compound, case, functional, remark, "segregation energy at the most stable site, relative to a substitutional site in bulk Mo (negative = favorable segregation) [eV]"
Ge segregant at the Σ3 (112)[1-10] STGB in bcc Mo, one solute atom per 0.73 nm², r2SCAN, this method missed its lab check, -0.26